{"compound": "BaYAuSi3", "space_group": "No. 69", "system": "197Au Mössbauer effect", "method": "r2SCAN", "Au quadrupole splitting [mm/s]": 3.29, "electric field gradient V_zz at Au [×10²¹ V/m²]": 29.7, "electric field gradient asymmetry η at the gold nucleus": 0.52}
{"compound": "CrN (100)/TlBr (110) interface", "method": "r²SCAN+rVV10", "interfacial dipole shift [eV]": -0.03}
{"compound": "BeCdSn2As4", "space_group": "No. 82", "system": "interstitial H", "method": "HSE06", "transition level ε(+1/−1) measured from the VBM [eV]": 0.70, "transition level ε(+1/−1) measured down from the CBM [eV]": 0.14}
{"compound": "Yb4Mg4Fe3H22", "space_group": "P-43m", "method": "HSE06 with spin–orbit coupling", "remark": "The holes are so heavy that they may hop rather than move in bands, which the calculation assumes", "thermopower S (undoped, T = 900 K) [μV K⁻¹]": -776}
{"compound": "β-Cu2V2O7", "space_group": "C2/c", "method": "r2SCAN", "rms vibrational amplitude of O in the a direction at 298 K [Å]": 0.138, "b-axis RMS displacement of O at 298 K [Å]": 0.105, "rms displacement of O along c at 298 K [Å]": 0.106}
{"compound": "Pb2O3", "space_group": "Cmcm", "method": "r²SCAN with spin–orbit coupling", "remark": "The undoped crystal's own electrons and holes change the coefficient by 10 μV/K or more up to 10¹⁸ per cm³ at 900 K, and the second set's often at heavier doping and lower temperature too. Those values hang on the gap, and on giving electrons and holes the same relaxation time. r2SCAN usually makes a gap too narrow. HSE06 gives these bands a gap of 1.86 eV", "thermopower of the undoped material at 600 K assuming DOS-proportional scattering [μV K⁻¹]": -1051}
{"compound": "LiNbO3-type PbZnO3", "method": "GW (G₀W₀@HSE06)", "calculated minimum direct band gap [eV]": 1.75, "bandgap calculated with spin–orbit coupling (SOC) [eV]": 1.75, "calculated direct band gap with SOC [eV]": 1.75}
{"compound": "petedunnite (CaZnSi2O6)", "space_group": "C2/c", "system": "holes", "method": "HSE06 with spin–orbit coupling", "thermopower at 600 K for a doping level of 1e+18 cm⁻³ [μV K⁻¹]": 749, "thermopower at 600 K for a doping level of 1e+19 cm⁻³ [μV K⁻¹]": 551, "thermopower at 600 K for a doping level of 1e+20 cm⁻³ [μV K⁻¹]": 353, "thermopower at 600 K for a doping level of 1e+21 cm⁻³ [μV K⁻¹]": 164}